the gas-phase ion-pair formation e⁻ + Si(NMe2)3(OiPr) → Si(NMe2)2(OiPr)⁻ + NMe2⁺ (rearranged) + e⁻ by r²SCAN-D4//ωB97X-D3(BJ) (remark: not checked against measurements) => thermochemical threshold at 0 K 8.86 eV
interstitial H in non-crystalline In-Zn oxide of metal ratio In:Zn = 5:1, 174-atom sample no. 4 by DD-PBE0 + transition-state theory with r²SCAN prefactors (remark: a learned potential made the glass; the activation energy is too high, to judge by measurements) => base-10 logarithm of the defect diffusivity in cm²/s at 100 °C in the +1 charge state -18.6, base-10 logarithm of the defect diffusivity in cm²/s at 200 °C in the +1 charge state -15.1
AlHCl* → AlCl* + H* step on Al-terminated D0₂₃-ZrAl3(110) by RPBE//rev-vdW-DF2 (remark: this method puts whole depositions too far uphill) => energy change of the surface reaction, each species adsorbed on its own 0.09 eV
the reaction HfCp2Cl2* → HfCp2Cl* + Cl* on Hf/N-terminated HfN(100) by RPBE//rev-vdW-DF2 (remark: the saddle has no imaginary mode on a rigid slab) => activation energy from the adsorbed reactant 0.79 eV, saddle-point energy with respect to the gaseous reactant 0.19 eV
Si_Ga defect near the interface of Si3N4 with the polar faces of GaN, 1.5 Å into the GaN from interface 2, the N face, (000-1), of GaN against Si3N4, at a site bonded to 4 N by HSE06 (remark: one site in one model; one charge is only metastable; this method missed its lab check) => Et − Ev (+1/-1), GaN 4.57 eV, Ec − E(+1/-1), GaN -1.36 eV, thermodynamic transition level ε(+1/-1) relative to the valence band maximum of amorphous Si3N4 4.29 eV, trap depth below the conduction band of amorphous Si3N4, +1/-1 transition 0.15 eV
the aqueous oxidation of the Al-Sb bond of AlCl2(H2O)-SbH2 (a cluster model of AlSb) by Br2, 3 further explicit waters, etchant at 1 mol/L, one-step oxidation by ωB97M-V/SMD//B3LYP-D4 (remark: this method missed its lab check; no saddle was found, so a constrained structure stands in for it; includes the metal's uptake of water; the metal may hold too few waters) => electronic energy of the transition state relative to the separated reactants (Sb-Br forms, Al-Sb breaks and Br-Br breaks) -60.5 kJ/mol
bare Cu2O(111) surface, surface O atom (bonded to Cu, and to C and Al of the adsorbate; 1.2 Å above the adsorbate-free surface's top heavy atom) beside reacted AlEt3 (split into C4H10Al (on Cu and O) and C2H5O (with O from the slab, with no bond to the surface)), coverage 0.81 per nm² by r²SCAN on r²SCAN+rVV10 geometries (remark: another termination may be more stable; the surface is metastable, as it has a lower form; other products may be lower) => Q_Bader of O (ground state) -1.30 e, final-state Bader charge of O, including the core-hole charge -0.79 e
trinickel silicide (Pm-3m), cobalt diffusion via vacancies, on Ni's site, paired with a vacancy of Ni by RPBE on r²SCAN geometries => m_Co, lowest-energy state 0 μ_B